First-principles data

Formula & Symmetry & Theory & Result \\
\hline
monoclinic BiMoO₄F & #14 & DFT-r2SCAN & Mo quadrupolar coupling constant C_Q (absolute value) 1.99 MHz; highest ν_NQR(Mo) 0.529 MHz; V_zz(F) 6.72 ×10²¹ V/m²; asymmetry parameter η of the F EFG tensor 0.39 \\
orthorhombic SrPd₄As₂ & #65 & DFT-r2SCAN & As quadrupolar coupling constant C_Q (absolute value) 115 MHz; highest ν_NQR(As) 57.9 MHz \\
SrPdIn2Si & I4mm & DFT-r2SCAN & Pd quadrupolar coupling constant C_Q (absolute value) 89.6 MHz; highest ν_NQR(Pd) 26.9 MHz; V_zz(In) 8.17 ×10²¹ V/m²; asymmetry parameter η of the In EFG tensor 0.70; In quadrupolar coupling constant C_Q (absolute value) 153 MHz; highest ν_NQR(In) 24.4 MHz \\
triclinic NaTiSi₂O₆ & #2 & r²SCAN+U & Ti quadrupolar coupling constant C_Q (absolute value) 40.6 MHz; highest ν_NQR(Ti) 8.64 MHz \\